Formula, Space group, Case, Functional, Result
hexagonal RbIn2TlSe4, No. 187, "+2% biaxial strain in (10-10), no Poisson relaxation", r2SCAN, calculated bandgap energy 1.13 eV
monoclinic Ru3Zn2Ge, No. 10, -, SevenNet-l3i5 (machine-learned potential), max. Γ phonon freq. (computed cell) 236.3 cm-1
rhombohedral Hg4MgSeTe4, No. 160, -, PET-OMAD-S (machine-learned potential), elastic stiffness coefficient c44 8.77 GPa; ν_VRH 0.384; polycrystalline longitudinal elastic wave velocity vl 2.802 km s⁻¹; vt (polycrystal) 1.216 km s⁻¹; θD from the mean sound velocity 127.3 K
monoclinic Mo2WRu3Ni6, No. 12, -, r2SCAN, lattice parameter a 9.137 Å; b-axis lattice constant 5.136 Å; lattice parameter c 6.372 Å; theoretical density 11.46 g/cm^3; mean NN distance 2.561 Å; angle β between the conventional lattice vectors a and c 92.21 deg